Task: estimate the HSE06 (partly with r2SCAN force constants) + T-matrix and Boltzmann transport result for an indium-for-aluminum substitution in alpha-Al$_{2}$O$_{3}$ (charge -2, In relaxed off the site, no free-carrier scattering, 1e20 defects/cm³) (remark: the same calculation in r2SCAN missed its lab check on dopants that give free carriers; the defect's scattering is probably a little low; may not be converged in the phonon mesh).
Answer: lattice thermal conductivity at 300 K (perpendicular to c) 23.8 W/(m K) and lattice thermal conductivity at 300 K (along c) 24.7 W/(m K)

Task: estimate the HSE06 (partly with r2SCAN force constants) + T-matrix and Boltzmann transport result for a phosphorus-for-boron substitution in cubic BAs (charge +2, no free-carrier scattering, 1e20 defects/cm³) (remark: the same calculation in r2SCAN missed its lab check on dopants that give free carriers; from a small supercell, whose images affect the defect strongly).
Answer: lattice thermal conductivity at 300 K (free paths limited by boundaries to 20 nm) 21.7 W/(m K), lattice thermal conductivity at 300 K (free paths limited by boundaries to 100 nm) 71.0 W/(m K) and lattice thermal conductivity at 300 K (free paths limited by boundaries to 1000 nm) 189 W/(m K)

Task: estimate the HSE06 (partly with r2SCAN force constants) + T-matrix and Boltzmann transport result for the hydrogen interstitial in monoclinic HfO$_{2}$ (P2$_{1}$/c) (charge -1, no free-carrier scattering, 1e20 defects/cm³, averaged over directions) (remark: the same calculation in r2SCAN missed its lab check on dopants that give free carriers; the defect's scattering is probably a little low; the host's anharmonic force constants fit less well than usual).
Answer: lattice thermal conductivity at 300 K (with only the defect's force-constant change, as if it had no mass) 11.4 W/(m K)

Q: What does r2SCAN + T-matrix and Boltzmann transport give for interstitial Al in MgO (Fm-3m) (charge +3, no free-carrier scattering) (remark: this method missed its lab check on dopants that give free carriers; the defect's scattering is probably a little low)?
A: The lattice thermal conductivity at 300 K (1e17 defects/cm³) is 53.7 W/(m K), the lattice thermal conductivity at 300 K (1e18 defects/cm³) is 53.3 W/(m K), the lattice thermal conductivity at 300 K (1e19 defects/cm³) is 49.3 W/(m K), the lattice thermal conductivity at 300 K (1e20 defects/cm³) is 31.6 W/(m K) and the lattice thermal conductivity at 300 K (1e21 defects/cm³) is 13.1 W/(m K).

Task: estimate the r2SCAN + T-matrix and Boltzmann transport result for a hafnium-for-indium substitution in GaInZnO$_{4}$ (R3m) (ordered model, charge +1, no free-carrier scattering, 1e20 defects/cm³, averaged over directions) (remark: this method missed its lab check on dopants that give free carriers; the real, disordered material conducts heat much less well).
Answer: lattice thermal conductivity at 300 K (with only the defect's mass change) 23.1 W/(m K)

Task: estimate the PBEsol (partly with r2SCAN force constants) + T-matrix and Boltzmann transport result for a lithium-for-silicon substitution in 4H-SiC (4H polytype, quasi-cubic (k) Si site, neutral, 3 unpaired electrons, 1e20 defects/cm³) (remark: the same calculation in r2SCAN missed its lab check; leaves out scattering by the defect's spin or reorientation; the change in the bonds probably reaches beyond the atoms calculated; from a small supercell, whose images affect the defect strongly).
Answer: lattice thermal conductivity at 300 K (perpendicular to c) 186 W/(m K) and lattice thermal conductivity at 300 K (along c) 164 W/(m K)

Q: What does PBEsol (partly with r2SCAN force constants) + T-matrix and Boltzmann transport give for a carbon-for-gallium substitution in GaAs (charge +1, no free-carrier scattering, 1e20 defects/cm³) (remark: the same calculation in r2SCAN missed its lab check on dopants that give free carriers)?
A: The lattice thermal conductivity at 300 K (with only the defect's mass change) is 31.0 W/(m K).

Task: estimate the HSE06 (partly with r2SCAN force constants) + T-matrix and Boltzmann transport result for an indium-for-aluminum substitution in AlN (neutral, 1e20 defects/cm³) (remark: the same calculation in r2SCAN missed its lab check).
Answer: lattice thermal conductivity at 300 K (perpendicular to c) 138 W/(m K) and lattice thermal conductivity at 300 K (along c) 140 W/(m K)